First-principles data

r2SCAN run on La5Pd2Pt5 (space group C2/m) finished: reflectance at a wavelength of 450 nm = 43 %, reflectance at a wavelength of 550 nm = 45 %, reflectance at a wavelength of 633 nm = 45 %, reflectance at a wavelength of 650 nm = 45 %
r2SCAN+rVV10 run on bismuth phosphide (space group C2/m) finished: reflectance at a wavelength of 450 nm = 45 %, reflectance at a wavelength of 550 nm = 59 %, reflectance at a wavelength of 633 nm = 64 %, reflectance at a wavelength of 650 nm = 65 %
r2SCAN run on Zr5Pt (space group P4/mmm) finished: reflectance at a wavelength of 450 nm = 55 %, reflectance at a wavelength of 550 nm = 59 %, reflectance at a wavelength of 633 nm = 61 %, reflectance at a wavelength of 650 nm = 61 %
r2SCAN run on Ta4NbW4 (space group I4/mmm) finished: reflectance at a wavelength of 450 nm = 51 %, reflectance at a wavelength of 550 nm = 53 %, reflectance at a wavelength of 633 nm = 55 %, reflectance at a wavelength of 650 nm = 55 %
r2SCAN run on La4PdPt2 (space group C2/m) finished: reflectance at a wavelength of 450 nm = 40 %, reflectance at a wavelength of 550 nm = 50 %, reflectance at a wavelength of 633 nm = 52 %, reflectance at a wavelength of 650 nm = 53 %
r2SCAN run on LaZrTi (space group P4/nmm) finished: reflectance at a wavelength of 450 nm = 66 %, reflectance at a wavelength of 550 nm = 64 %, reflectance at a wavelength of 633 nm = 66 %, reflectance at a wavelength of 650 nm = 66 %
r2SCAN+rVV10 run on InSnSb2 (space group R-3m) finished: reflectance at a wavelength of 450 nm = 80 %, reflectance at a wavelength of 550 nm = 80 %, reflectance at a wavelength of 633 nm = 79 %, reflectance at a wavelength of 650 nm = 80 %
r2SCAN+rVV10 run on Ba2CuP2 (space group C2/m) finished: reflectance at a wavelength of 450 nm = 39 %, reflectance at a wavelength of 550 nm = 35 %, reflectance at a wavelength of 633 nm = 36 %, reflectance at a wavelength of 650 nm = 36 %
r2SCAN run on Sr4Au2O (space group I4/mmm) finished: reflectance at a wavelength of 450 nm = 43 %, reflectance at a wavelength of 550 nm = 55 %, reflectance at a wavelength of 633 nm = 62 %, reflectance at a wavelength of 650 nm = 62 %
r2SCAN run on Nb2InC (space group R-3m) finished: reflectance at a wavelength of 450 nm = 52 %, reflectance at a wavelength of 550 nm = 48 %, reflectance at a wavelength of 633 nm = 48 %, reflectance at a wavelength of 650 nm = 48 %
r2SCAN run on Ca3Pd2Sn3 (space group C2/m) finished: reflectance at a wavelength of 450 nm = 45 %, reflectance at a wavelength of 550 nm = 52 %, reflectance at a wavelength of 633 nm = 60 %, reflectance at a wavelength of 650 nm = 60 %
r2SCAN run on ZrMn4P2 (space group P42/mnm) finished: reflectance at a wavelength of 450 nm = 50 %, reflectance at a wavelength of 550 nm = 52 %, reflectance at a wavelength of 633 nm = 54 %, reflectance at a wavelength of 650 nm = 55 %